We ran DFT-r2SCAN on the Y-Zr compound Y5Zr in Amm2 and found that its μ0M is 0.16 T and its P(EF) is -12 %.

We ran DFT-r2SCAN on CaY2Ga2 in P4/mbm and found that its net magnetization is 0.17 μB per atom.

When the In-Ga-Sn compound In3Ga2Sn3 in P-1 is calculated with DFT-r2SCAN, the hyperbolic spectral bandwidth Δ(ħω) is 0.00 eV and the ⟨ε2^inter⟩ (800–2500 nm) is 88.

When Zr3Fe8Al in R3m is calculated with DFT-r2SCAN, the zirconium 4d density of states at the Fermi energy per eV per zirconium atom is 0.41, the iron 3d density of states at the Fermi energy per eV per iron atom is 0.37 and the aluminum 3p density of states at the Fermi energy per eV per aluminum atom is 0.36.

When La2Co3CuAs4 (lanthanum cobalt copper arsenide) in P-4m2 is calculated with DFT-r2SCAN, the density of electronic states at εF is 0.33 per eV per atom.

When C2H5N11O2 in P-1 is calculated with r²SCAN+rVV10, the hole effective mass along a direction 3° from [011] is 22 mₑ and the hole effective mass along a direction 16° from [11−1] is 44 mₑ.

We ran DFT-r2SCAN on the Zr-Pd-Au compound ZrPd6Au2 in P42/mnm and found that its formation energy is -0.46 eV atom⁻¹.

We ran DFT-r2SCAN on the Y-Co-Ag compound Y3CoAg in P-1 and found that its single-crystal elastic constant C45 is -3.9 GPa, its single-crystal elastic constant C46 is -1.3 GPa and its single-crystal elastic constant C56 is 0.4 GPa.

We ran DFT-r2SCAN on the La-Y-Co compound LaY2Co2 in C2/c and found that its electric field gradient Vzz at Co is -3.51 ×10²¹ V/m², its EFG asymmetry parameter η at the Co site is 0.82, its unsigned quadrupole coupling constant (QCC) of Co is 35.7 MHz and its position of the highest-frequency peak in the cobalt NQR spectrum is 7.09 MHz.

When the Mg-Ta-Pd compound MgTaPd6 in P4/mmm is calculated with DFT-r2SCAN, the average volume per atom is 15.2 Å³ per atom.

When Ca2AgZnF8 (calcium silver zinc fluoride) in P-1 is calculated with DFT-r2SCAN, the E_VBM − E_VBM(opposite spin) is 0.24 eV and the conduction band edge splitting ΔEc between spin channels is 3.43 eV.

We ran DFT-r2SCAN on the Hf-Ta-Mo compound HfTa2Mo3 in P4/mmm and found that its density of electronic states at εF is 1.06 per eV per atom.

We ran DFT-r2SCAN on AgCu3F9 (silver copper fluoride) in P21/m and found that its rigidity modulus is 34.7 GPa, its Young's modulus (Y) is 89.7 GPa, its Poisson's ratio σ is 0.29, its mass per unit volume is 4.99 g cm⁻³, its B is 71.2 GPa and its universal elastic anisotropy index is 0.55.

When C2GaKO6 in R-3 is calculated with DFT-r2SCAN, the average QTAIM atomic volume of K is 19.4 Å^3, the average QTAIM atomic volume of Ga is 6.8 Å^3, the average QTAIM atomic volume of C is 3.2 Å^3 and the average QTAIM atomic volume of O is 14.2 Å^3.

When Cl2CoO8 in R-3 is calculated with r²SCAN+rVV10, the avg. Bader charge (Co) is 1.52 e, the avg. Bader charge (Cl) is 3.32 e and the avg. Bader charge (O) is -1.02 e.

We ran DFT-r2SCAN on GeKS3V in P21/m and found that its effective mass of electrons along the crystallographic b axis is 2.3 mₑ, its me* at 15° from the ab-plane normal is 4.5 mₑ and its electron effective mass at 15° from the a axis is 15 mₑ.